[PBEsol0] Al3In2LiS4Se4 (P-4, no. 81) (remark: doubtful: it includes the strain energy of another functional's geometry): ΔH_mix relative to LiIn5S4Se4 (P-42m) and LiAl5S4Se4 (P-42m) = 2.275 meV atom⁻¹
[DFT-r2SCAN] Al4InLiS4Se4 (P-42m, no. 111): ΔH_mix relative to LiIn5S4Se4 (P-42m) and LiAl5S4Se4 (P-42m) = -9.124 meV atom⁻¹